| Compound | Case | Method | Remark | Atomic spin population (Voronoi partitioning) [electrons] | PAW-sphere s spin population of the atom [electrons] | p-projected spin magnetization within the atom's PAW sphere [electrons] | d contribution to the site's PAW-sphere spin magnetisation [electrons] |
|---|---|---|---|---|---|---|---|
| ferroelectric orthorhombic HfO2 | Ti–C defect pair (Ti_Hf–C_O), charge +1, spin 1/2, on the O site with 3 Hf at a mean 2.10 Å, about C1 symmetry, nucleus: Hf with 7 O at 2.04 to 2.42 Å, 3.23 Å from the atom with the most spin | HSE06 | this charge is never the stable one; the electron may be partly the host's own | 0.007 | 0.001 | 0.001 | 0.004 |